Crystal & Symmetry & System & Theory & Remark & Result \\
\hline
sodium calcium sulfate & No. 15 & holes in the valence band & r2SCAN+SOC & The holes are so heavy that they may hop rather than move in bands, which the calculation assumes & (PF/τ)_max (300 K) 10 ×10¹⁰ W/(m K² s); (PF/τ)_max (600 K) 10 ×10¹⁰ W/(m K² s); (PF/τ)_max (900 K) 9.0 ×10¹⁰ W/(m K² s) \\
KIO2F2 & Pca21 & - & r²SCAN & signs depend on the cell's orientation & second-order nonlinear coefficient d33 -5.83 pm/V; second-order nonlinear coefficient d32 -0.89 pm/V; second-order nonlinear coefficient d31 -0.10 pm/V \\
α-trizinc diphosphate & No. 15 & - & r²SCAN & - & specific heat capacity at constant volume cV (T = 298 K) 0.566 J/(g K) \\
ordered Cd0.25Zn0.75Se & No. 38 & holes in the valence band & r2SCAN+SOC & - & 300 K Seebeck coefficient when doped to 1e+18 carriers per cubic centimeter 467 μV/K; 300 K Seebeck coefficient when doped to 1e+19 carriers per cubic centimeter 280 μV/K; 300 K Seebeck coefficient when doped to 1e+20 carriers per cubic centimeter 134 μV/K; 300 K Seebeck coefficient when doped to 1e+21 carriers per cubic centimeter 47 μV/K \\
Ir3VY2 & No. 166 & - & PBEsol+SOC & - & SC transition temperature (mu star = 0.10) 0.37 K; SC transition temperature (mu star = 0.16) 0.00 K \\
InO8Rh3Sr2 & No. 160 & at 300 K & r²SCAN & - & median MFP of heat-carrying phonons 6.8 nm; median vg of heat-carrying phonons 2.8 km/s; median lifetime of heat-carrying phonons 2.5 ps \\
ordered ZnTe0.5Se0.5 & No. 122 & holes in the valence band & r2SCAN+SOC & - & (PF/τ)_max (300 K) 6.2 ×10¹⁰ W/(m K² s); (PF/τ)_max (600 K) 19 ×10¹⁰ W/(m K² s); (PF/τ)_max (900 K) 37 ×10¹⁰ W/(m K² s) \\
ordered Ga0.5Al0.5N & No. 26 & holes in the valence band & r2SCAN+SOC & - & 600 K Seebeck coefficient when doped to 1e+18 carriers per cubic centimeter 747 μV/K; 600 K Seebeck coefficient when doped to 1e+19 carriers per cubic centimeter 549 μV/K; 600 K Seebeck coefficient when doped to 1e+20 carriers per cubic centimeter 353 μV/K; 600 K Seebeck coefficient when doped to 1e+21 carriers per cubic centimeter 172 μV/K \\
AgBaBiSe3 & No. 11 & - & r2SCAN+rVV10 & - & per-axis rms displacement of Ag atoms from equilibrium at 298 K 0.147 Å; per-axis rms displacement of Ba atoms from equilibrium at 298 K 0.114 Å; per-axis rms displacement of Bi atoms from equilibrium at 298 K 0.115 Å; per-axis rms displacement of Se atoms from equilibrium at 298 K 0.111 Å \\
CuInMn2Se4 & No. 121 & - & HSE & - & electronic part of the relative permittivity (εel) 6.50; refractive index n 2.55; birefringence Δn 0.020; reflectivity below the band gap 0.191; electronic dipole polarizability 30.0 Å³ per formula unit \\
Cr4InS8 & No. 216 & - & r²SCAN & - & total magnetic moment per atom 0.85 μ_B/atom \\
Al2CaO16Si6 & No. 1 & - & r²SCAN & - & electronic part of the relative permittivity (εel) 2.31; ionic contribution to the dielectric constant 2.47; refractive index n 1.52; birefringence Δn 0.021; reflectivity below the band gap 0.042; electronic dipole polarizability 25.5 Å³ per formula unit \\